{"formula": "gaseous ZnMe2(NCMe)", "case": "name: (acetonitrile)dimethylzinc", "xc": "G0W0@ωB97X-D3(BJ)//ωB97X-D3(BJ)", "remark": "not checked against measurements", "E_B of occupied level 2 (numbered from the HOMO, degenerate levels grouped) [eV]": 10.1, "E_B of occupied level 3 (numbered from the HOMO, degenerate levels grouped) [eV]": 12.5, "E_B of occupied level 4 (numbered from the HOMO, degenerate levels grouped) [eV]": 12.8, "E_B of occupied level 5 (numbered from the HOMO, degenerate levels grouped) [eV]": 13.1, "E_B of occupied level 6 (numbered from the HOMO, degenerate levels grouped) [eV]": 13.2, "E_B of occupied level 7 (numbered from the HOMO, degenerate levels grouped) [eV]": 14.4}
{"formula": "gaseous In(OEt)", "case": "name: ethoxoindium", "xc": "G0W0@ωB97X-D3(BJ)//ωB97X-D3(BJ)", "remark": "not checked against measurements", "E_B of occupied level 2 (numbered from the HOMO, degenerate levels grouped) [eV]": 9.3, "E_B of occupied level 3 (numbered from the HOMO, degenerate levels grouped) [eV]": 10.5, "E_B of occupied level 4 (numbered from the HOMO, degenerate levels grouped) [eV]": 13.1, "E_B of occupied level 5 (numbered from the HOMO, degenerate levels grouped) [eV]": 14.2, "E_B of occupied level 6 (numbered from the HOMO, degenerate levels grouped) [eV]": 15.0, "E_B of occupied level 7 (numbered from the HOMO, degenerate levels grouped) [eV]": 15.7}
{"formula": "gaseous GaMe2I", "case": "name: iododimethylgallium", "xc": "G0W0@ωB97X-D3(BJ)//ωB97X-D3(BJ)", "remark": "not checked against measurements", "E_B of occupied level 2 (numbered from the HOMO, degenerate levels grouped) [eV]": 9.6, "E_B of occupied level 3 (numbered from the HOMO, degenerate levels grouped) [eV]": 10.3, "E_B of occupied level 4 (numbered from the HOMO, degenerate levels grouped) [eV]": 10.8, "E_B of occupied level 5 (numbered from the HOMO, degenerate levels grouped) [eV]": 14.3, "E_B of occupied level 6 (numbered from the HOMO, degenerate levels grouped) [eV]": 14.4, "E_B of occupied level 7 (numbered from the HOMO, degenerate levels grouped) [eV]": 20.5}
{"formula": "gaseous SnH3Cl", "case": "name: chlorotrihydridotin", "xc": "G0W0@ωB97X-D3(BJ)//ωB97X-D3(BJ)", "remark": "not checked against measurements", "E_B of occupied level 2 (numbered from the HOMO, degenerate levels grouped) [eV]": 12.8, "E_B of occupied level 3 (numbered from the HOMO, degenerate levels grouped) [eV]": 12.9, "E_B of occupied level 4 (numbered from the HOMO, degenerate levels grouped) [eV]": 17.7, "E_B of occupied level 5 (numbered from the HOMO, degenerate levels grouped) [eV]": 24.6}